Crystal	Case	Theory	Remark	Fermi-referenced Ir 4f7/2 XPS binding energy calibrated to a single measured peak [eV]	Binding energy offset of the iridium 4f7/2 photoemission peak from the substrate's own peak [eV]	Ir 4f7/2 XPS shift due to initial-state effects, measured from the substrate's own peak [eV]	Final-state contribution to the Ir 4f7/2 core-level shift relative to the substrate peak [eV]
pristine Ir(111)	surface Ir atom (bonded to H and 9 Ir, and to Si of the adsorbate; 0.2 Å above the adsorbate-free surface's top heavy atom) beside reacted SiH(NMe2)3 (split into C6H18N3Si (on Ir) and H (on Ir)), coverage 0.98 per nm²	r2SCAN ΔSCF on r2SCAN+rVV10 geometries	its lab check passed, but had no case like this; other products may be lower	60.54	-0.27	-0.50	0.23